Experimentally, CrS (monoclinic, C2/c) has a formation enthalpy of -155.6 kJ/mol (298 K). Within r²SCAN, CrS in P63/mmc is found to have a formation energy per atom of -0.87 eV/atom. LiRb2Sb2Sc in P-4m2 was studied in r²SCAN, where its formation energy per atom equals -0.85 eV/atom. Rb2HgPtCl6 in I4/mmm was studied in r²SCAN, where its formation energy per atom equals -1.33 eV/atom. Mn2Si2Yb in I4/mmm was studied in r²SCAN, where its formation energy per atom equals -0.57 eV/atom.